According to B3LYP-D4/C-PCM, Al–N bond cleavage in AlCl2(H2O)-NHAl(OH)2(H2O) (a cluster model of AlN) by H3PO4 in aqueous solution (3 extra explicit H2O, [etchant] = 1 M, incoming ligand coordinates to the metal first) (remark: this method missed its lab check; the metal has fewer neighbors than in many solids, so may react far more easily than its film; the metal may hold too few waters; ωB97M-V's barriers on metals are below measured ones; forms with a further bridge, which can be much lower, were left out) has a free-energy increase ΔG at 25 °C between the two states identified by ωB97M-V as setting the barrier of 52.8 kJ mol⁻¹. According to B3LYP-D4/C-PCM, the aqueous cleavage of the Si-O bond of SiF3-OAl(OH)3⁻ (a cluster model of a silicate of Al) by HF2⁻ (3 further explicit waters, etchant at 1 mol/L, associative path) (remark: this method missed its lab check; continuum solvation is poor at so high a charge; another path, with a much lower barrier, may be taken instead; the metal has fewer neighbors than in many solids, so may react far more easily than its film; the metal may hold too few waters; forms with a further bridge, which can be much lower, were left out) has a free-energy increase ΔG at 25 °C between the two states identified by ωB97M-V as setting the barrier of 29.1 kJ mol⁻¹.